Computed values

Compound	Space group	Case	Theory	on-site force constant of Ba along the softest direction [eV/Å²]	Middle eigenvalue of the on-site force-constant matrix of Ba [eV/Å²]	on-site force constant of Ba along the stiffest direction [eV/Å²]
bixbyite In2O3	Ia-3	Ba on In's site, S6-symmetric In site, charge -1	r2SCAN	4.8	14.1	14.1